H/Si(110) at a coverage of one H on every top-layer Si atom, etch step (*Si)(*SiH)2SiH + HBr(g) → (*Si)(*SiH)SiHBr + *SiH2 (HBr breaking the Si-Si chain bond), 1.25 nm² cell by r2SCAN+rVV10 -> transition-state shift in the cell's outward dipole moment, referenced to the surface before the step -0.68 e Å, Hirshfeld partial charge on the reacting bromine in the transition state -0.28 e, Hirshfeld partial charge on the reacting hydrogen in the transition state -0.04 e, Δμ_z per cell (surface with adsorbed products − initial surface, z pointing out of the surface) -0.13 e Å